Simulation summary

| Compound | System | Theory | Remark | Quadrupole coupling C_Q of ⁷¹Ga [MHz] | Field-gradient asymmetry η |
|---|---|---|---|---|---|
| a-InGaZnO4 at a low density of 5.24 g/cm³ | Ga atom (bonded to 4 O; 2.64 Å from the defect) at interstitial H (charge +1; as a hydroxyl; nearest metals Ga at 2.4 Å, Ga at 2.5 Å, Ga at 2.5 Å, Ga at 2.6 Å and Zn at 2.8 Å) | r2SCAN meta-GGA | such values missed their lab check; a learned potential made the glass | -16.5 | 0.73 |